Within r²SCAN+rVV10, a slab model of the monoclinic HfO2 (-101) surface (P21/c, free-standing, 8 cation layers) (substitutional NH on O sites, 3 per side per 35 Å² cell) (remark: not checked against measurements) is found to have a mean QTAIM charge of the cations in cation plane 1 from the surface (top and bottom averaged) of 2.53 e, a mean QTAIM charge of the cations in cation plane 2 from the surface (top and bottom averaged) of 2.58 e, a mean QTAIM charge of the cations in cation plane 3 from the surface (top and bottom averaged) of 2.64 e and a mean QTAIM charge of the cations in cation plane 4 from the surface (top and bottom averaged) of 2.66 e. Within r²SCAN+rVV10, a free-standing (201) film of 7 cation layers cut from antipolar orthorhombic (Pbca) ZrO2 (indexed on a 10.1 × 5.3 × 5.1 Å cell, bare) (remark: not checked against measurements) is found to have a mean QTAIM charge of the cations in cation plane 1 from the surface (top and bottom averaged) of 2.60 e, a mean QTAIM charge of the cations in cation plane 2 from the surface (top and bottom averaged) of 2.66 e, a mean QTAIM charge of the cations in cation plane 3 from the surface (top and bottom averaged) of 2.67 e and a mean QTAIM charge of the cations in cation plane 4 from the surface (top and bottom averaged) of 2.68 e. Within r²SCAN+rVV10, a free-standing (110) film of 4 cation layers cut from tetragonal (P42/nmc) Hf0.5Zr0.5O2 (indexed on a 3.6 × 3.6 × 5.2 Å cell, Hf and Zr in alternate planes, bare, held to its symmetry) (remark: not checked against measurements; keeps its phase only while its symmetry is held) is found to have a mean QTAIM charge of the cations in cation plane 1 from the surface (top and bottom averaged) of 2.60 e and a mean QTAIM charge of the cations in cation plane 2 from the surface (top and bottom averaged) of 2.66 e.